Simulation summary

Formula, Space group, Case, Theory, Remark, Result, expt.
Ga₄Na, I4/mmm, under biaxial strain of -2.4% in the (001) plane, DFT-r2SCAN, -, "density of states within about 0.2 eV of the Fermi level 0.166 states/eV per atom; energy relative to the unstrained cell 9.153 meV/atom; mean in-plane stress, positive in tension -3.040 GPa", -
GaBNSb, R3m, -, DFT (LDA), -, density of states within about 0.2 eV of the Fermi level 0.121 states/eV per atom, -
AlNiHf, P6̄2m, -, DFT-PBEsol, -, density of states within about 0.2 eV of the Fermi level 0.425 states/eV per atom, -
PdCoMn₂, P4/mmm, uniaxial strain ∥ [001]: -2%, DFT-PBEsol, -, "density of states within about 0.2 eV of the Fermi level 0.582 states/eV per atom; mean Fermi velocity 3.252 10⁵ m/s; spin polarisation near the Fermi level 54.91 %; largest spin moment on one atom 3.427 μB; energy relative to the unstrained cell 2.153 meV/atom; uniaxial stress, positive in tension -2.686 GPa", -
Al₂Ta₅C₃, R3̄m, lattice fixed to that of Hf₅Al₂C₃, DFT-PBEsol, -, density of states within about 0.2 eV of the Fermi level 0.399 states/eV per atom, -
TiHfN₂, P3̄m1, -, DFT-PBE, -, density of states within about 0.2 eV of the Fermi level 0.417 states/eV per atom; mean Fermi velocity 4.073 10⁵ m/s, -
Ag₃Cd₂Eu, Cmmm, -, DFT-PBEsol, doubtful, density of states within about 0.2 eV of the Fermi level 0.881 states/eV per atom; spin polarisation near the Fermi level 48.57 %, -
TaTiHf₂Si₄, Pmm2, -, DFT-PBEsol, -, density of states within about 0.2 eV of the Fermi level 0.567 states/eV per atom, -
alpha-elemental tin, -, under biaxial strain of +0.75% in the (001) plane, WC, -, density of states within about 0.2 eV of the Fermi level 0.083 states/eV per atom, -
NiZr₃Si₄, Pm, -, revPBE, -, density of states within about 0.2 eV of the Fermi level 0.534 states/eV per atom, -
BiSbO₂Te₂, Cmmm, -, DFT-r2SCAN, -, density of states within about 0.2 eV of the Fermi level 0.342 states/eV per atom, -
ZrNi2, Fd-3m, -, PW91, -, density of states within about 0.2 eV of the Fermi level 1.036 states/eV per atom, -
PbGe, F4̄3m, -, DFT-r2SCAN, -, density of states within about 0.2 eV of the Fermi level 0.150 states/eV per atom, -
PbSiGe2, P-4m2, -0.5% biaxial strain in the (001) plane, DFT (LDA), -, "density of states within about 0.2 eV of the Fermi level 0.051 states/eV per atom; energy relative to the unstrained cell 0.461 meV/atom; mean in-plane stress, positive in tension -0.553 GPa", -
Ti₂WZrSi₄, Pmm2, -, DFT-r2SCAN, -, density of states within about 0.2 eV of the Fermi level 0.493 states/eV per atom, -
WNbZr₂C₄, C2/m, uniaxial strain ∥ [100]: +1.2%, DFT-r2SCAN, -, "density of states within about 0.2 eV of the Fermi level 0.312 states/eV per atom; energy relative to the unstrained cell 2.281 meV/atom; uniaxial stress, positive in tension 5.380 GPa", -
NbMo, Cmmm, -, DFT-PBEsol, -, density of states within about 0.2 eV of the Fermi level 0.634 states/eV per atom; mean Fermi velocity 7.562 10⁵ m/s, -
Mo₂Ni, P3̄m1, lattice fixed to that of NiAl₂, DFT-PBEsol, -, "density of states within about 0.2 eV of the Fermi level 1.144 states/eV per atom; Drude plasma energy (mean over directions) 5.811 eV; Drude plasma energy (in the basal plane) 6.360 eV; Drude plasma energy (along c) 4.519 eV; resistivity times mean free path, ρλ (mean over directions) 6.513 10⁻¹⁶ Ω m²; resistivity times mean free path, ρλ (in the basal plane) 5.632 10⁻¹⁶ Ω m²", -
antiperovskite Mn3GaC, Pm-3m, on the lattice of Mn3AlC, DFT-PBE, -, density of states within about 0.2 eV of the Fermi level 0.739 states/eV per atom; spin polarisation near the Fermi level -39.42 %; largest spin moment on one atom 1.375 μB, "unstrained Mn3GaC (cubic, Pm-3m): ordered moment 1.8 μB (for Mn, 4.2 K)"
TiTaZr₂Se₈, -, free-standing 2D crystal, DFT-r2SCAN, doubtful, density of states within about 0.2 eV of the Fermi level 0.337 states/eV per atom, -
NbTa, Cmmm, -, AM05, -, density of states within about 0.2 eV of the Fermi level 1.339 states/eV per atom; mean Fermi velocity 5.586 10⁵ m/s, -
VPtSi, F-43m, -, DFT-PBEsol, -, density of states within about 0.2 eV of the Fermi level 0.788 states/eV per atom; mean Fermi velocity 1.607 10⁵ m/s; spin polarisation near the Fermi level 94.65 %; largest spin moment on one atom 1.001 μB, -
Mg2TlAl, F-43m, -, rSCAN, -, density of states within about 0.2 eV of the Fermi level 0.408 states/eV per atom, -
Ni3Sn2Bi2, C2/m, -0.75% biaxial strain in the (001) plane, DFT-PBEsol, -, "density of states within about 0.2 eV of the Fermi level 0.457 states/eV per atom; energy relative to the unstrained cell 1.001 meV/atom; mean in-plane stress, positive in tension -1.097 GPa", -